Calculated properties

We ran PBEsol on Sc5TiRu8In2 (space group P2/m, no. 10) and found that its calculated band gap is 0.00 eV.

We ran HSE06 on Mg2Cd2S2TeSe (space group P4/mmm, no. 123) and found that its calculated band gap is 0.00 eV.

When Ba2Sr2SiGe (space group P-4m2, no. 115) is calculated with PBEsol (remark: doubtful: the gap is so narrow that the bands may be crossed or inverted), the calculated band gap is 0.02 eV.

We ran SCAN on Au2CuIn (space group P4/mmm) (on the lattice of Ni2CuIn) and found that its calculated band gap is 0.00 eV.